DFT results

- MnFeCo2P2 (Pmn21): DFT (PBEsol) mean bond length at the Fe site for 13-fold coordination 2.583 Å